Computed values

trigonal Cs3Sb2Br9 (cesium antimony bromide) [P-3m1] by r2SCAN+rVV10 => net magnetization 0.00 Bohr magnetons per atom
rhombohedral Hf3TiC4 [R-3m] by r2SCAN meta-GGA => net magnetization 0.00 Bohr magnetons per atom
monoclinic BiAlS3 [P2_1/m] by r2SCAN+rVV10 => net magnetization 0.00 Bohr magnetons per atom
hexagonal Li5PS [P6_3/mmc] by r2SCAN meta-GGA => net magnetization 0.00 Bohr magnetons per atom
hexagonal SrYSi4N7 [P6_3mc] by r2SCAN+rVV10 => net magnetization 0.00 Bohr magnetons per atom
Y3VO6 [R-3] by r2SCAN meta-GGA (remark: the magnetic order is undecided) => net magnetization 0.20 Bohr magnetons per atom
tetragonal Li2CaSiO4 (lithium calcium silicate) [I-42m] by r2SCAN+rVV10 => net magnetization 0.00 Bohr magnetons per atom
hexagonal ZrMn6Ga2Sn4 [P6/mmm] by r2SCAN meta-GGA => net magnetization 0.00 Bohr magnetons per atom
Mg2ZnO3 [Immm] by r2SCAN meta-GGA => net magnetization 0.00 Bohr magnetons per atom
Mg4Pd3 [R-3] by r2SCAN meta-GGA => net magnetization 0.00 Bohr magnetons per atom
vanadium aluminum carbide MAX phase by r2SCAN meta-GGA => net magnetization 0.00 Bohr magnetons per atom
orthorhombic V3W3Si2 [Pmm2] by r2SCAN+rVV10 => net magnetization 0.00 Bohr magnetons per atom
rhombohedral BaSr2(AsO4)2 [R-3m] by r2SCAN meta-GGA => net magnetization 0.00 Bohr magnetons per atom
tetragonal Ti5NbFe4 [P4/mmm] by r2SCAN meta-GGA => net magnetization 0.00 Bohr magnetons per atom
rhombohedral Ag3AsSe3 [R3c] by r2SCAN meta-GGA => net magnetization 0.00 Bohr magnetons per atom
trigonal VWC [P3m1] by r2SCAN meta-GGA => net magnetization 0.00 Bohr magnetons per atom